Calculated properties

Crystal & Symmetry & Theory & Hole effective mass (harmonic mean over directions) [mₑ] & G$_{VRH}$ [GPa] & Young's modulus E in the Hill approximation [GPa] & Poisson's ratio (Voigt–Reuss–Hill average) & Theoretical Vickers hardness (H$_v$, empirical model) [GPa] \\
\hline
ordered In$_{0.2}$Al$_{0.8}$As$_{0.8}$Sb$_{0.2}$ & Imm2 & PBEsol & 0.184 & 33.89 & 86.51 & 0.276 & 5.117 \\